Simulation summary

compound, symmetry, system, method, remark, result, experiment
Cu₂ZnO₂ (copper zinc oxide), "Pna2₁, no. 33", -, r²SCAN, -, energy of formation -0.88 eV per atom, -
LiCa₂CuSeS₂, "R3̄m, no. 166", -, r²SCAN, -, shear modulus 27 GPa; Young's modulus 71 GPa, -
rubidium metaphosphate, "R3m, no. 160", -, r²SCAN, -, net moment 0.00 μB per atom, -
ordered Sb₂Se₂.₅S₀.₅, "R3̄m, no. 166", -, r2SCAN+rVV10, -, volume 26.7 Å³ per atom, -
gamma-germanium nitride, "Fd3̄m, no. 227", -, r²SCAN, -, energy of formation -0.06 eV per atom, Ge3N4 (phase not stated): formation enthalpy -65.3 kJ/mol (298 K)
Pt₃InAs₅ (platinum indium arsenide), "P2₁/c, no. 14", -, r2SCAN+rVV10, -, volume 18.7 Å³ per atom, -
CuGa₃Cr₈Se₁₆ (copper gallium chromium selenide), "P4̄m2, no. 115", -, r²SCAN, -, shear modulus 33 GPa; Young's modulus 85 GPa, -
Nb₆Mn₆BeSi₄B, "P6̄2m, no. 189", -, r²SCAN, -, shear modulus 120 GPa; Young's modulus 285 GPa, -
Al₃Sn₂F₁₇ (aluminum tin fluoride), "Cm, no. 8", -, r²SCAN, -, net moment 0.00 μB per atom, -
Cr₄Tc₂NiAl₂B₆, "Cmmm, no. 65", -, GGA-PBEsol, -, bulk modulus 261 GPa, -
Ca₃LaGaSb₄ (calcium lanthanum gallium antimonide), "P4̄3n, no. 218", -, r²SCAN, -, energy of formation -1.10 eV per atom, -
Ac₂O₂Se, "Pnma, no. 62", -, r2SCAN+rVV10, -, net moment 0.00 μB per atom, -
MgAl₂TiO₆ (magnesium aluminum titanium oxide), "P3̄m1, no. 164", -, r²SCAN, -, volume 11.1 Å³ per atom, -
TaNb2N5, C2/m, (001) surface, r²SCAN, -, surface energy 0.75 J/m², -
CuNi₄O₅ (copper nickel oxide), "C2/m, no. 12", -, r2SCAN linear response, -, mean-field Néel temperature by linear response 512 K, -
ScV2O6, Cm, -, r2SCAN+U, -, gain of a spin spiral over the lowest collinear order 0.0 meV per magnetic atom; share of a twist's cost that competing couplings take away 0.00 %; angle from collinear of the spiral's nearest spins that turn 0.00 °; twist of the spin spiral 0 ° per nm, -
Co-Ir compound Co₆Ir, "P3̄m1, no. 164", -, r²SCAN, -, largest atomic moment 2.00 μB; magnetisation 1.74 T; size of the spin polarisation at Fermi level 65 %; lead of parallel spins over the best other order 56 meV per magnetic atom, -
Ni-Pt compound Ni₁₃Pt₂, "P1̄, no. 2", -, r²SCAN, -, volume 11.7 Å³ per atom, -
hafnium oxysulfide, "P2₁3, no. 198", -, r²SCAN, -, net moment 0.00 μB per atom, -
Ag₂CdGeO₄, "P1̄, no. 2", -, r²SCAN, -, net moment 0.00 μB per atom, -
GaV2O6, Cm, -, HSE, the magnetic order is undecided, largest atomic moment 0.71 μB; magnetisation 0.00 T, -
Cd₄P₂I₃, "Pa3̄, no. 205", -, r²SCAN, -, energy of formation -0.46 eV per atom, -
BaCu₂S₂ (barium copper sulfide), "I4₁/amd, no. 141", (001) surface plane, r²SCAN, -, surface energy 0.37 J/m², -
Nb₂S₅ (niobium sulfide), "Cm, no. 8", -, r2SCAN+rVV10, -, net moment 0.00 μB per atom, -